First-principles data

According to scalar-relativistic LDA, a pair of neutral Mo and Cd atoms in vacuum (different orbitals for different spins, lowest state found) (remark: unlike r2SCAN's) has a net number of unpaired spins at a separation of 1.8 Å of 4. At the transition-state theory on PBEsol with r2SCAN+rVV10's prefactor level, the Co monomer on Ru(0001) with a quarter of the first-layer atoms replaced by Ta (remark: not checked against measurements; the added element's arrangement is assumed) shows a hopping rate per path in the easiest direction at 25 °C of 330 s⁻¹, a hopping rate per path in the easiest direction at 100 °C of 34000 s⁻¹, a hopping rate per path in the easiest direction at 250 °C of 6.5e+06 s⁻¹ and a hopping rate per path in the easiest direction at 400 °C of 1.2e+08 s⁻¹. At the r2SCAN+rVV10 level, the reaction Si-O + H2O → Si-OH + H-O of one molecule with one Si-O bond in amorphous SiO2 with one OH group to six Si (modelled as Si36O75H6) (at one 1.63 Å bond picked for a low transition state, with the attacked Si bonded to 4 O, and the leaving O to 2 Si at an angle of 138° to the bond) (remark: barely checked against measurements; the glass is a bond-switching model; probably about 0.2 eV too low, to judge by coupled cluster on molecules) shows a relative TS energy ΔE_TS (w.r.t. the gas-phase reactant and guest-free glass) of 0.31 eV and a barrier to reaction from the molecule's energetically most favourable state beside the bond of 0.74 eV. According to transition-state theory on r2SCAN+rVV10, MoO2Cl2 adsorbed on a full inhibitor layer of acetylacetone (enol) (bound by Hacac + OH* → C5H7O2* + H2O; 3.6 per nm²) on amorphous Al2O3 film surface with an areal OH density of 7.2/nm² (in-plane cell area 1.11 nm², pressure of the gas 10 Pa) (remark: not checked against measurements; one patch of a glass that a learned potential made; the slab has a lower form; with estimated vibrations) has a log10(equilibrium coverage) of the molecularly adsorbed species at 400 °C, as a fraction of sites and with reactions neglected of -10.2. At the r2SCAN+rVV10//rev-vdW-DF2 level, the reaction Ru(acac)2(CO)* → Ru(acac)2* + CO* on Al-terminated RuAl(100) (acac: acetylacetonate) (remark: the same calculation in rev-vdW-DF2 missed its lab check; the saddle has no imaginary mode on a rigid slab) shows an E_a from the adsorbed reactant of 1.60 eV. At the ωB97M-V/SMD//B3LYP-D4 level, the cleavage of the Ge–O bond by H3PO4 in water for the GeH2(SiH3)-OH cluster model of SiGe (plus 3 explicit H2O, etchant conc. 1 M, proceeding associatively on a path other than the lowest found) (remark: this method missed its lab check; rough, as a constrained structure stands in for a saddle) shows a Δ‡G at 25 °C (greatest increase from the reactants or any preceding local minimum) of 60.8 kJ/mol. At the RPBE-D3(0) on r2SCAN+rVV10 geometries level, one He atom on free-standing monolayer h-BN with a four-atom hole (one N and its three neighbours) whose 6 rim atoms each carry one H (remark: r2SCAN+rVV10 missed its lab check on the few such cases measured) shows a physisorption energy (negative if bound) of -0.030 eV. At the r2SCAN+rVV10 level, a shorted capacitor of polar (Pca21) Hf0.5Zr0.5O2 (111) between Ru(0001) electrodes (6 cation planes thick, ordered alloy, hcp Ru strained to fit the film, abrupt single-domain model, polarization counted from cubic fluorite, with 1/4 O added for each outermost cation at its top interface, polarized toward the top interface, at the interface that the polarization points away from) (remark: not checked against measurements) shows an out-of-plane separation Δz between the film's outermost cations and the electrode's terminating plane of 2.89 angstrom, a vertical buckling in the electrode's terminating layer at the interface of 0.16 angstrom, an areal Bader charge density of the nearer half of the electrode of 1.34 e/nm², a Bader atomic charge averaged over the film's outermost O atoms of -1.24 e and a maximum vertical offset Δz of the film's O from its outermost cations (positive toward the electrode) of 0.98 angstrom. According to r2SCAN+rVV10, a P substitutional on Sb (PSb) in rhombohedral antimony telluride (space group R-3m, no. 166) has a d_min(P–Te), q = 0 of 2.63 angstrom and a P off-site displacement, q = 0 of 0.13 angstrom. According to dielectric-dependent range-separated hybrid r2SCAN, Re on W's site in free-standing monolayer WSe2 (2H) under 4% biaxial tension (remark: depends on the cell's size; such values missed their lab check) has a transition level ε(0/+) measured from the VBM of 1.13 eV, a transition level ε(0/+) measured down from the CBM of 0.83 eV and a CTL (+1/0) w.r.t. vacuum of -4.72 eV. According to DFT (r2SCAN), a Zn atom (bonded to 4 O; 3.85 Å from the defect) at an O vacancy holding one H (charge +1; as H on metal; the missing O was bonded to 2 In and 1 Ga; nearest metals Ga at 1.8 Å, In at 2.0 Å, In at 2.4 Å, Zn at 3.2 Å and Zn at 3.3 Å) in InGaZnO4 (amorphous, quench rate = 3 K/ps) (remark: not checked against measurements; a learned potential made the glass; without the cell's charged background, about 0.2 eV higher per unit of positive charge; with the core hole its sign may differ) has a ΔE_B(Zn 1s, initial state) with respect to the pristine-film Zn average of 0.49 eV and a change in the atom's initial-state Zn 1s binding energy on introducing the defect of 0.03 eV. At the r2SCAN-D4//ωB97X-D3(BJ) level, the gas-phase ion-pair formation e⁻ + HfF(NMe2) → Hf(NMe2)⁺ + F⁻ + e⁻ (remark: not checked against measurements) shows an E_th (thermochemical, 0 K) of 9.32 eV. At the rev-vdW-DF2//r2SCAN+rVV10 level, the etch step (*Si)3SiCl + H2O(g) → (*Si)2SiCl(OH) + *SiH (H2O breaking the Si-Si back bond) on Si(111) with a single hydrogen atom chemisorbed on each first-layer silicon atom (lateral cell size: 1.15 nm²) (remark: not checked against measurements) shows a pre-reaction adsorption energy (negative = favorable) of -0.15 eV and a product energy minus the sum of the isolated reactant energies of 0.12 eV. According to r2SCAN+rVV10//rev-vdW-DF2, the reaction H2* + Br* → HBr* + H* on Mo(110) precovered with 3.6 Br per nm² (1.12 nm² cell) (remark: not checked against measurements) has a reaction energy with each species adsorbed separately of 1.41 eV. According to LAK on r2SCAN geometries, InAs (F-43m) at a substitutional Se doping level of 5.6×10²⁰ cm⁻³ (As-site dopant fraction x = 3.12%) (neutral dopant repeated periodically, cell clamped at the dopant-free r2SCAN+rVV10 lattice, SO coupling ignored) (remark: not checked against measurements) has an ε_F − ε_c for rigid undoped-host bands at matched electron concentration of 1.183 eV and a D(E_F) for rigid bands of the pure host at matched electron density of 3.2e+21 per eV per cm³. At the r2SCAN + dilute-defect thermodynamics level, Al vacancy in Al4Ca (space group I4/mmm) (the 4d Al site) (remark: not checked against measurements; a host atom left its site as it relaxed) shows a low-temperature effective formation energy at exact stoichiometry of 0.71 eV.